tetragonal La$_{5}$InSe$_{8}$ (space group I-4, No. 82); r2SCAN+rVV10 and r2SCAN (remark: signs depend on the cell's orientation); piezoelectric tensor component e$_{14}$: -0.37 C/m²; piezoelectric tensor component e$_{15}$: -0.27 C/m²; piezoelectric tensor component e$_{31}$: -0.02 C/m²; piezoelectric tensor component e$_{36}$: -0.29 C/m²
orthorhombic ScTaO$_{4}$ (space group Pnc2, No. 30); r2SCAN (remark: signs depend on the cell's orientation); piezoelectric tensor component e$_{15}$: 0.43 C/m²; piezoelectric tensor component e$_{24}$: 2.27 C/m²; piezoelectric tensor component e$_{31}$: -0.01 C/m²; piezoelectric tensor component e$_{32}$: 0.82 C/m²; piezoelectric tensor component e$_{33}$: 1.34 C/m²
monoclinic CuTaO$_{3}$ (space group C2/m, No. 12), temperature: 300 K; r2SCAN; median heat-carrier speed in the most thermally conductive direction: 2.2 km/s; median lifetime of the phonons responsible for heat conduction along the easiest heat-flow direction: 27 ps
orthorhombic BaTeSe (space group Imm2, No. 44), electrons; HSE06 + SOC; Seebeck coefficient at 900 K and a carrier concentration of 1e+18 cm⁻³: -13 μV K⁻¹; Seebeck coefficient at 900 K and a carrier concentration of 1e+19 cm⁻³: -13 μV K⁻¹; Seebeck coefficient at 900 K and a carrier concentration of 1e+20 cm⁻³: -12 μV K⁻¹; Seebeck coefficient at 900 K and a carrier concentration of 1e+21 cm⁻³: -2 μV K⁻¹